ordered AlAs0.2Sb0.2P0.6 in Pm was studied in DFT-PBE (remark: doubtful: it includes the strain energy of another functional's geometry), where its ΔE_mix vs. R3m Al5AsSb4 and R3m Al5AsP4 equals 35.77 meV/atom.